SiO2 (amorphous, 4.1 surface OH per nm²), surface O atom (bonded to Si, and to Al of the adsorbate; 0.6 Å below the adsorbate-free surface's top heavy atom; one of 2 alike) beside the adsorbed product of the step O-H* + O-AlMeCl* → (O)2AlCl* + CH4 (earlier: AlMe2Cl monomer binds at O-H and loses Me as CH4), coverage = 0.69/nm2 by r²SCAN+rVV10 (remark: one small patch, and a learned potential made the glass; the surface is metastable, as it has a lower form; the product may have lower forms) -> d(O–Si) 1.61 angstrom, O(surface)-Al(adsorbate) bond distance 1.73 angstrom